DFT-PBEsol run on orthorhombic Mo₄TaHf [Cmmm] finished: electronic DOS in a window of about ±0.2 eV centered on the Fermi energy = 0.512 states/eV per atom, G_H = 107.1 GPa, Young's modulus (Voigt–Reuss–Hill average) = 278.2 GPa, orientationally averaged unscreened plasma frequency = 6.580 eV, orientation-averaged ρλ product = 8.740 10⁻¹⁶ Ω m², Poisson's ratio (Voigt–Reuss–Hill average) = 0.298
r²SCAN+rVV10 run on tetragonal AuNi₂W [P4/mmm], in the WNi₂Cu lattice finished: electronic DOS in a window of about ±0.2 eV centered on the Fermi energy = 0.503 states/eV per atom, mean carrier speed at the Fermi energy = 4.979 10⁵ m/s, orientationally averaged unscreened plasma frequency = 6.249 eV, intraband plasma frequency ω_p (E ∥ ab) = 6.547 eV, c-axis unscreened plasma energy = 5.604 eV, orientation-averaged ρλ product = 8.077 10⁻¹⁶ Ω m²
DFT-HSE06 run on SrMgAgZn [R3m] finished: electronic DOS in a window of about ±0.2 eV centered on the Fermi energy = 0.518 states/eV per atom, mean carrier speed at the Fermi energy = 6.852 10⁵ m/s
WC run on β-MoB [Cmcm], -0.5% biaxial strain in the (010) plane finished: electronic DOS in a window of about ±0.2 eV centered on the Fermi energy = 0.456 states/eV per atom, mean carrier speed at the Fermi energy = 5.858 10⁵ m/s